Calculated properties

Q: What does transition-state theory on HSE06-D3(BJ)//r²SCAN+rVV10 with a ωB97M-V cluster correction give for the reaction O-SiMe2Cl* + NH3 → O-SiMe2(NH2)* + HCl (co-reactant's ligand exchange; following O-H* + SiMe2Cl2 → O-SiMe2Cl* + HCl; the grafted Si is bonded to one O of the surface) on α-cristobalite SiO$_{2}$(101) with a single-silanol density of 4.9 nm⁻² (1.63 nm² supercell) (remark: r2SCAN+rVV10 missed its lab check on barriers; a higher saddle may lie on the way; the products lie above the transition state)?
A: The log10 reaction rate (s⁻¹ per free site, from the gas, 1 Torr, 100 °C) is -3.0, the log10 reaction rate (s⁻¹ per free site, from the gas, 1 Torr, 200 °C) is -2.1, the log10 reaction rate (s⁻¹ per free site, from the gas, 1 Torr, 300 °C) is -1.6, the log10 reaction rate (s⁻¹ per free site, from the gas, 1 Torr, 400 °C) is -1.2, the decadic logarithm of the unimolecular rate constant (s⁻¹) for reaction of the adsorbed complex at 100 °C is -0.6 and the decadic logarithm of the unimolecular rate constant (s⁻¹) for reaction of the adsorbed complex at 200 °C is 1.9.